When cubic Ag₃SO₄ (Fm-3m) is calculated with LDA, the ΔHf is -0.97 eV/atom.

When tetragonal BaCaFe₂O₅ (P4/mmm) is calculated with r²SCAN, the ΔHf is -2.40 eV/atom.

When hexagonal YTa₃N₄ (P6₃/mmc) is calculated with r²SCAN, the ΔHf is -1.43 eV/atom.

We ran r²SCAN on rhombohedral Cu₃BO₃ (R32) and found that its ΔHf is -1.03 eV/atom.

We ran r²SCAN on hexagonal Be₃BN₃ (P6₃) and found that its ΔHf is -1.05 eV/atom.

We ran GGA-PBE on tetragonal VAu₄ (I4/m) and found that its ΔHf is -0.02 eV/atom.

When Mg3Se5I4 (C2) is calculated with HSE06+D3, the ΔHf is -0.79 eV/atom.

We ran r²SCAN on tetragonal Rb₂CaCuF₆ (P4/mmm) and found that its ΔHf is -3.03 eV/atom.

When hexagonal Mn₂NiGaSn (P-6m2) is calculated with r²SCAN, the ΔHf is -0.25 eV/atom.

We ran vdW-DF-cx on monoclinic TiSb₂S₅ (C2/m) and found that its ΔHf is -0.64 eV/atom.

When tetragonal MnTlAs (P4/nmm) is calculated with r²SCAN, the ΔHf is -0.31 eV/atom.

When chalcopyrite BeSnAs₂ is calculated with HSE, the ΔHf is -0.25 eV/atom.